First-principles data

* bare (100)-oriented silicon surface with asymmetric dimers in a primitive (2×2) pattern, C atom (bonded to 2 H, N and C; C-N 1.46 Å, C-C 1.53 Å; one of 2 alike) of intact adsorbed Hf(NEtMe)4, areal coverage of 0.42 per square nanometer: r2SCAN+rVV10 min. C-H bond distance 1.09 Å, C-H bond length (max) 1.10 Å, height relative to the topmost heavy atom of the surface before adsorption 3.5 Å
* α-cristobalite SiO2(101) with 4.9 single silanols per nm², C atom (in a molecule with no bond to the surface; bonded to 2 H and 2 C) of intact adsorbed Si(nPr)(OMe)3, coverage 0.61 per nm²: r2SCAN+rVV10 min. C-H bond distance 1.09 Å, C-H bond length (max) 1.10 Å, min. C-C bond distance 1.52 Å, longest C–C bond length 1.53 Å, height relative to the topmost heavy atom of the surface before adsorption 4.8 Å